Computed values

gaseous SiPh(OMe), name: methoxo(phenyl)silicon by G0W0@ωB97X-D3(BJ)//ωB97X-D3(BJ) => BE of occupied level 13 (levels counted from the highest, degeneracies grouped) 17.6 eV, BE of occupied level 14 (levels counted from the highest, degeneracies grouped) 19.5 eV
gaseous SbFBr, name: bromofluoroantimony by G0W0@ωB97X-D3(BJ)//ωB97X-D3(BJ) (remark: not checked against measurements) => BE of occupied level 13 (levels counted from the highest, degeneracies grouped) 18.7 eV, BE of occupied level 14 (levels counted from the highest, degeneracies grouped) 24.4 eV, BE of occupied level 15 (levels counted from the highest, degeneracies grouped) 35.7 eV
gaseous LaPhCl2, name: dichloro(phenyl)lanthanum by G0W0@ωB97X-D3(BJ)//ωB97X-D3(BJ) (remark: not checked against measurements) => BE of occupied level 13 (levels counted from the highest, degeneracies grouped) 15.8 eV, BE of occupied level 14 (levels counted from the highest, degeneracies grouped) 17.4 eV, BE of occupied level 15 (levels counted from the highest, degeneracies grouped) 19.4 eV, BE of occupied level 16 (levels counted from the highest, degeneracies grouped) 19.9 eV, BE of occupied level 17 (levels counted from the highest, degeneracies grouped) 22.7 eV, BE of occupied level 18 (levels counted from the highest, degeneracies grouped) 23.2 eV
gaseous SiPh(OMe)2, name: dimethoxo(phenyl)silicon by G0W0@ωB97X-D3(BJ)//ωB97X-D3(BJ) (remark: not checked against measurements) => BE of occupied level 13 (levels counted from the highest, degeneracies grouped) 12.6 eV, BE of occupied level 14 (levels counted from the highest, degeneracies grouped) 12.6 eV, BE of occupied level 15 (levels counted from the highest, degeneracies grouped) 13.7 eV, BE of occupied level 16 (levels counted from the highest, degeneracies grouped) 14.3 eV, BE of occupied level 17 (levels counted from the highest, degeneracies grouped) 14.9 eV, BE of occupied level 18 (levels counted from the highest, degeneracies grouped) 15.4 eV
gaseous SiMe2(SH), name: dimethyl(sulfanyl)silicon by G0W0@ωB97X-D3(BJ)//ωB97X-D3(BJ) (remark: not checked against measurements) => BE of occupied level 13 (levels counted from the highest, degeneracies grouped) 22.4 eV, BE of occupied level 14 (levels counted from the highest, degeneracies grouped) 23.1 eV
gaseous TiCl3(NHMe), name: trichloro(methylamido)titanium by G0W0@ωB97X-D3(BJ)//ωB97X-D3(BJ) (remark: not checked against measurements) => BE of occupied level 13 (levels counted from the highest, degeneracies grouped) 22.5 eV, BE of occupied level 14 (levels counted from the highest, degeneracies grouped) 24.4 eV, BE of occupied level 15 (levels counted from the highest, degeneracies grouped) 27.8 eV
gaseous Cr(CO)4(PF3), name: tetracarbonyl(trifluorophosphine)chromium by G0W0@ωB97X-D3(BJ)//ωB97X-D3(BJ) (remark: not checked against measurements) => BE of occupied level 13 (levels counted from the highest, degeneracies grouped) 18.5 eV, BE of occupied level 14 (levels counted from the highest, degeneracies grouped) 18.7 eV, BE of occupied level 15 (levels counted from the highest, degeneracies grouped) 19.1 eV, BE of occupied level 16 (levels counted from the highest, degeneracies grouped) 19.4 eV, BE of occupied level 17 (levels counted from the highest, degeneracies grouped) 19.6 eV, BE of occupied level 18 (levels counted from the highest, degeneracies grouped) 22.6 eV
gaseous BCl3(thf), name: trichloro(tetrahydrofuran)boron by G0W0@ωB97X-D3(BJ)//ωB97X-D3(BJ) => BE of occupied level 13 (levels counted from the highest, degeneracies grouped) 16.8 eV, BE of occupied level 14 (levels counted from the highest, degeneracies grouped) 18.5 eV, BE of occupied level 15 (levels counted from the highest, degeneracies grouped) 19.4 eV
gaseous TaCl5(NHMe2), name: pentachloro(dimethylamine)tantalum by G0W0@ωB97X-D3(BJ)//ωB97X-D3(BJ) (remark: not checked against measurements) => BE of occupied level 13 (levels counted from the highest, degeneracies grouped) 16.4 eV, BE of occupied level 14 (levels counted from the highest, degeneracies grouped) 17.1 eV, BE of occupied level 15 (levels counted from the highest, degeneracies grouped) 18.2 eV, BE of occupied level 16 (levels counted from the highest, degeneracies grouped) 22.3 eV, BE of occupied level 17 (levels counted from the highest, degeneracies grouped) 24.0 eV, BE of occupied level 18 (levels counted from the highest, degeneracies grouped) 24.5 eV
gaseous Ru(C2H4)(CO), name: carbonyl(ethylene)ruthenium by G0W0@ωB97X-D3(BJ)//ωB97X-D3(BJ) (remark: not checked against measurements; a ground state's spin is unsure) => BE of occupied level 13 (levels counted from the highest, degeneracies grouped) 23.6 eV, BE of occupied level 14 (levels counted from the highest, degeneracies grouped) 33.5 eV
gaseous SiH2(iBu), name: dihydrido(isobutyl)silicon by G0W0@ωB97X-D3(BJ)//ωB97X-D3(BJ) (remark: not checked against measurements) => BE of occupied level 13 (levels counted from the highest, degeneracies grouped) 17.3 eV, BE of occupied level 14 (levels counted from the highest, degeneracies grouped) 19.0 eV, BE of occupied level 15 (levels counted from the highest, degeneracies grouped) 22.3 eV, BE of occupied level 16 (levels counted from the highest, degeneracies grouped) 25.5 eV
gaseous RhCp(vtms)(CO), name: carbonyl(cyclopentadienyl)(vinyltrimethylsilane)rhodium by G0W0@ωB97X-D3(BJ)//ωB97X-D3(BJ) (remark: not checked against measurements) => BE of occupied level 13 (levels counted from the highest, degeneracies grouped) 13.7 eV, BE of occupied level 14 (levels counted from the highest, degeneracies grouped) 14.0 eV, BE of occupied level 15 (levels counted from the highest, degeneracies grouped) 14.1 eV, BE of occupied level 16 (levels counted from the highest, degeneracies grouped) 14.4 eV, BE of occupied level 17 (levels counted from the highest, degeneracies grouped) 14.5 eV, BE of occupied level 18 (levels counted from the highest, degeneracies grouped) 14.8 eV
gaseous Ru(CO)2(N2), name: dicarbonyl(dinitrogen)ruthenium by G0W0@ωB97X-D3(BJ)//ωB97X-D3(BJ) (remark: not checked against measurements) => BE of occupied level 13 (levels counted from the highest, degeneracies grouped) 35.5 eV
gaseous Si(NH2)(NMe2)3, name: aminotris(dimethylamino)silane by G0W0@ωB97X-D3(BJ)//ωB97X-D3(BJ) => BE of occupied level 13 (levels counted from the highest, degeneracies grouped) 16.6 eV, BE of occupied level 14 (levels counted from the highest, degeneracies grouped) 17.3 eV, BE of occupied level 15 (levels counted from the highest, degeneracies grouped) 20.0 eV